First-principles data

DD-PBE0 on r²SCAN geometries run on Ru_i in amorphous TeO2, q = 0, mean over supercells (remark: not checked against measurements; a learned potential made the glass; a lower path may be missing) finished: energy barrier to migrate 10 Å from the most stable site = 3.08 eV
HSE06 hybrid DFT run on GaN, nearest-neighbor Sc_Ga–Mn_Ga pair, charge 0, spin 2, about Cs symmetry, nucleus: N with 3 Ga at 1.95 Å and 1 Mn at 2.04 Å, 2.04 Å from the atom with the most spin finished: isotropic part of the nitrogen-14 hyperfine tensor = 4.09 MHz, ¹⁴N dipolar HFCC A_dip (A∥ = A_iso + 2A_dip) = 0.73 MHz, quadrupolar coupling constant CQ for nitrogen-14 = -1.33 MHz, η_EFG = 0.37, net spin within the atom's Voronoi cell = 0.071 electrons, s contribution to the site's PAW-sphere spin magnetisation = 0.005 electrons